Simulation summary

According to r²SCAN+rVV10, an isolated sheet of MoS$_2$ (strained -1% along both in-plane axes) has a work function of 5.86 eV.